parallel-plate capacitor of wurtzite-type Al0.67Sc0.33N(0001) with both Pt(111) plates grounded, 8 cation planes thick, ordered alloy with zigzag chains of the rarer cation, fcc Pt strained to fit the film, abrupt single-domain model, with 1 N removed and 1 O added for each outermost cation at its top interface, polarized toward the top interface, at the interface that the polarization points away from; r2SCAN+rVV10 (remark: not checked against measurements); interfacial N–Pt contact density (N in the film, Pt in the electrode): 10.9 per nm²; minimum distance between N in the film and Pt in the electrode: 2.10 Å; average length of interfacial contacts between N atoms of the film and Pt atoms of the electrode: 2.15 Å; interfacial Sc–Pt contact density (Sc in the film, Pt in the electrode): 14.5 per nm²; minimum distance between Sc in the film and Pt in the electrode: 2.62 Å; average length of interfacial contacts between Sc atoms of the film and Pt atoms of the electrode: 3.28 Å